Simulation summary

1. NiPtSc$_{3}$Ti in Pmma, orthorhombic, superlattice with a 2 + 2 repeat: AM05 density of states within about 0.4 eV of the Fermi energy 0.970 states/eV per atom
2. CuInPt$_{2}$ in I4/mmm, tetragonal: GGA-PBEsol cell volume per atom 15.1 Å3/atom